DFT results

compound	symmetry	case	method	work function [eV]
Sc4Co7Ge	P-3m1	(10-10) surface	r2SCAN	3.42
Zr$_{8}$C$_{5}$O$_{4}$	C2/m	(311) facet	r2SCAN	2.67
Pt$_{4}$Si	I4$_{1}$/amd	(116) facet	r2SCAN	5.47
Zn2Ge2Te5	P-3m1	(0001) surface	r2SCAN+rVV10	5.99
SrSn$_{2}$Bi	R$\bar{3}$m	(0001) facet	r2SCAN+rVV10	3.45
Zr$_{5}$In$_{7}$Ga$_{5}$Sn$_{3}$	F222	(051) facet	r2SCAN	4.11
TiMo$_{2}$Au	P4$_{2}$/mmc	(102) facet	r2SCAN	4.37
W$_{3}$N$_{4}$	R$\bar{3}$m	(0001) facet	r2SCAN+rVV10	7.39
PtBe	P4/mmm	(001) facet	r2SCAN	4.40
PaTc$_{3}$B$_{2}$	P6/mmm	(21$\bar{3}$1) facet	r2SCAN	4.10
ScHfOs2	Fm-3m	(211) surface	PBEsol	3.86
VRu$_{3}$	P6$_{3}$/mmc	(30$\bar{3}$1) facet	r2SCAN	4.71
Ni$_{2}$Al$_{2}$Si	P$\bar{3}$m1	(02$\bar{2}$1) facet, no spin	r2SCAN	4.56
V$_{5}$Mn$_{4}$Fe	R$\bar{3}$m	(11$\bar{2}$0) facet	r2SCAN	4.52
TiCoZn$_{2}$	I4/mmm	(312) facet	r2SCAN	4.18
TiPt$_{5}$Si	P4/mmm	(113) facet	LDA	5.47
Hf2Se3	Fddd	(111) surface	r2SCAN	4.43
Th$_{3}$NiPt$_{2}$	Cmcm	(201) facet, no spin	r2SCAN	3.11
LaMgCu	P-62m	(10-10) surface	r2SCAN	2.82
ThV$_{2}$Si$_{2}$N	P4/mmm	(101) facet	r2SCAN	4.06
SrSn	Cmcm	(111) facet	r2SCAN	3.38
AcCu$_{3}$	Immm	(100) facet	r2SCAN+rVV10	3.37
WNiPt	P2$_{1}$/m	(001) facet, no spin	r2SCAN	5.26
Li$_{12}$Al$_{13}$O$_{26}$	R$\bar{3}$	(11$\bar{2}$3) facet	r2SCAN	6.52